an extra Li atom in amorphous Si3N4, charge +1, mean over cells by r2SCAN (remark: a learned potential made the glass; the guest binds to a flaw of the glass in some cells) -> Bader charge of lithium (Li) at the beginning of the diffusion hop 0.89 e, initial-state total magnetic moment for migration 0 μ_B, Li nearest-neighbor distance before migration 1.93 angstrom, E_strain(IS) of the amorphous host, migration 0.34 eV